{"compound": "clean Pt(111)", "system": "ordered monolayer of the phosphonic acid C12H24F3O3P (R-PO(OH)2 → RPO3H* + ½ H2, R = 12,12,12-trifluorododecyl), 5 × 10¹⁴ molecules/cm², 1 per cell", "method": "rev-vdW-DF2", "remark": "includes a rearrangement of the surface", "number of gauche bonds in the tails [per cell]": 0, "mean number of bonds to the surface [per molecule]": 2, "mean bond length from the molecule's O to the surface's Pt [Å]": 2.17}
{"compound": "rutile TiO₂, clean (110) surface", "system": "ordered monolayer of the thiol C6H5F9S (R-SH → RS* + H*, R = 1H,1H,2H,2H-perfluorohexyl, H* on a surface anion), 2.09 × 10¹⁴ molecules/cm², 2 per cell", "method": "rev-vdW-DF2", "remark": "sensitive to the slab's thickness", "number of gauche bonds in the tails [per cell]": 0, "mean number of bonds to the surface [per molecule]": 1, "mean bond length from the molecule's S to the surface's Ti [Å]": 2.38}